Computed values

With r²SCAN+rVV10, we obtain for the rutile phase of TiO2 ((111)-oriented film under -2% epitaxial strain, C2/m symmetry, axes of the ideal rutile cell, a ≤ b) (remark: this method missed its lab check; functionals disagree on whether it's polar; r2SCAN+rVV10 missed a lab check of how strain shifts anatase's soft mode; undoped rutile TiO2 comes out much too soft) a soft-mode frequency ωs in the a direction of 61 1/cm, a frequency of the soft mode polarized along b of 61 1/cm, a soft-mode frequency along the c axis of 61 1/cm, a fraction of the a-axis ionic permittivity due to the soft mode of 0.59, a fractional soft-mode contribution to ε_ion along b of 0.59 and a soft-mode share of the c-axis lattice permittivity of 0.58. With r²SCAN+rVV10, we obtain for perovskite BaTiO3 with 1 Y for Ti and 1 Ta for Ti in 8 formula units (lowest arrangement found, stress-free, space group Cm, pseudocubic axes a ≤ b ≤ c) (remark: this method missed its lab check; the cell is polar, so this may be a frozen ferroelectric's response) a soft-mode frequency ωs in the a direction of 143 1/cm, a frequency of the soft mode polarized along b of 143 1/cm, a soft-mode frequency along the c axis of 160 1/cm, a fraction of the a-axis ionic permittivity due to the soft mode of 0.12, a fractional soft-mode contribution to ε_ion along b of 0.12 and a soft-mode share of the c-axis lattice permittivity of 0.38. With r²SCAN+rVV10, we obtain for SrTiO3 with the perovskite structure ((001) film at +0.5% biaxial strain, space group Ima2, pseudocubic axes a ≤ b) (remark: this method missed its lab check; the cell is polar, so this may be a frozen ferroelectric's response; its symmetry isn't settled; r2SCAN+rVV10 missed a lab check of how strain shifts anatase's soft mode; omits the quantum motion that keeps real SrTiO3 non-polar) a soft-mode frequency ωs in the a direction of 22 1/cm, a frequency of the soft mode polarized along b of 22 1/cm, a soft-mode frequency along the c axis of 41 1/cm, a fraction of the a-axis ionic permittivity due to the soft mode of 0.46, a fractional soft-mode contribution to ε_ion along b of 0.46 and a soft-mode share of the c-axis lattice permittivity of 0.21. With r²SCAN+rVV10, we obtain for SrTiO3 (perovskite, 8 f.u. cell, 4 Ba in place of Sr) (one quasi-random cell, (110) film at +2% biaxial strain, space group Cc, pseudocubic axes a ≤ b) (remark: this method missed its lab check; for one orientation of the dopants; the cell is polar, so this may be a frozen ferroelectric's response; r2SCAN+rVV10 missed a lab check of how strain shifts anatase's soft mode; omits the quantum motion that keeps real SrTiO3 non-polar) a soft-mode frequency ωs in the a direction of 139 1/cm, a frequency of the soft mode polarized along b of 139 1/cm, a soft-mode frequency along the c axis of 139 1/cm, a fraction of the a-axis ionic permittivity due to the soft mode of 0.14, a fractional soft-mode contribution to ε_ion along b of 0.14 and a soft-mode share of the c-axis lattice permittivity of 0.15. With DFT-PBEsol, we obtain for SrTiO3 perovskite with 2 Ta on Ti sites and 1 strontium vacancy per 4 f.u. (stress-free C2 cell, most stable ordering found, pseudocubic frame with a ≤ b ≤ c) (remark: the same calculation in r2SCAN+rVV10 missed its lab check; the cell is polar, so this may be a frozen ferroelectric's response; omits the quantum motion that keeps real SrTiO3 non-polar) a soft-mode frequency ωs in the a direction of 29 1/cm, a frequency of the soft mode polarized along b of 43 1/cm, a soft-mode frequency along the c axis of 63 1/cm, a fraction of the a-axis ionic permittivity due to the soft mode of 0.50, a fractional soft-mode contribution to ε_ion along b of 0.35 and a soft-mode share of the c-axis lattice permittivity of 0.10. With DFT-PBEsol, we obtain for anatase-type TiO2 containing 2 interstitial H and 2 Ti-site Y for every 8 formula units (relaxed to zero stress, lowest-energy configuration sampled, SG P1, axes as in ideal anatase, a ≤ b) (remark: the same calculation in r2SCAN+rVV10 missed its lab check; the anatase cell is partly reconstructed) a soft-mode frequency ωs in the a direction of 77 1/cm, a frequency of the soft mode polarized along b of 92 1/cm, a soft-mode frequency along the c axis of 227 1/cm, a fraction of the a-axis ionic permittivity due to the soft mode of 0.14, a fractional soft-mode contribution to ε_ion along b of 0.14 and a soft-mode share of the c-axis lattice permittivity of 0.18. With r²SCAN+rVV10, we obtain for Ga/Ta co-substituted anatase TiO2 with 4 Ga and 4 Ta on the Ti sublattice per 8 f.u. (lowest-energy configuration found, relaxed to zero stress, space group P2/c, parent anatase axes with a ≤ b) (remark: this method missed its lab check) a soft-mode frequency ωs in the a direction of 276 1/cm, a frequency of the soft mode polarized along b of 276 1/cm, a soft-mode frequency along the c axis of 276 1/cm, a fraction of the a-axis ionic permittivity due to the soft mode of 0.25, a fractional soft-mode contribution to ε_ion along b of 0.25 and a soft-mode share of the c-axis lattice permittivity of 0.10. With r²SCAN+rVV10, we obtain for rock-salt MgO with 2 Be for Mg in 16 formula units (one quasi-random cell, (001) film clamped to the lattice of TiN, space group P1, pseudocubic axes a ≤ b) (remark: this method missed its lab check; r2SCAN+rVV10 missed a lab check of how strain shifts anatase's soft mode) a soft-mode frequency ωs in the a direction of 418 1/cm, a frequency of the soft mode polarized along b of 385 1/cm, a soft-mode frequency along the c axis of 470 1/cm, a fraction of the a-axis ionic permittivity due to the soft mode of 0.11, a fractional soft-mode contribution to ε_ion along b of 0.27 and a soft-mode share of the c-axis lattice permittivity of 0.13.